| Formula | Symmetry | Case | Functional | Remark | Defect formation energy [eV] |
|---|---|---|---|---|---|
| La3Al4Si6 | No. 164 | neutral Al vacancy defect (site 1 of 2), 52-atom cell, from the pure elements | r2SCAN+SOC | doubtful: it includes the strain energy of another functional's geometry | 1.25 |